Simulation summary

HSE06 ΔSCF predicts that a Si atom (bonded to 1 O at 1.71 Å, 3 N at 1.75 to 1.81 Å and 1 Se at 2.44 Å; bonded to the added Se; 2.0 Å into the amorphous Si3N4 from the interface) at an N dangling bond (backed by two Si) with Se in place of the N (charge -2; 3.7 Å into the amorphous Si3N4 from the interface) in a stack of SiO2/Si3N4 interface (remark: atoms' shifts narrowly missed their lab check; one small model of the interface; atoms move off their sites; the frozen core made Si's shifts 12% too large in test molecules) has a ΔEB(Si 2p) relative to the same atom in the defect-free system of -1.90 eV. r2SCAN ΔSCF on HSE06 geometries predicts that a Si atom (bonded to 1 H at 1.48 Å and 4 O at 1.70 to 1.78 Å; bonded to the added H; 4.1 Å into the amorphous SiO2 from the interface) at interstitial H (charge -1; 4.5 Å into the amorphous SiO2 from the interface) in a stack of non-crystalline Al2O3 layer over a non-crystalline SiO2 underlayer (remark: atoms' shifts narrowly missed their lab check; one small model of the interface; the frozen core made Si's shifts 12% too large in test molecules) has a ΔEB(Si 2p) relative to the same atom in the defect-free system of -2.29 eV.